DFT results

compound, system, functional, remark, lower end of the Si–Si bond-length range [Å], longest Si–Si bond [Å], d(Si–Cl_ads) [Å]
"bare Si(100), with buckled dimers (p(2×2))", "surface Si atom (bonded to 3 Si, and to Cl of the adsorbate; 0.3 Å below the adsorbate-free surface's top heavy atom; one of 4 alike) beside reacted SnCl4 (split into Cl2Sn (on Si) and 2 × Cl (on Si)), coverage 0.85 per nm²", r2SCAN+rVV10, other products may be lower, 2.35, 2.41, 2.09